Simulation summary

* Pt-Ag-Cu compound PtAgCu₂ [Pmm2]: PET-OMat-S (machine-learned potential) lowest optical phonon frequency at Γ (imaginary shown as negative) 84.22 cm^-1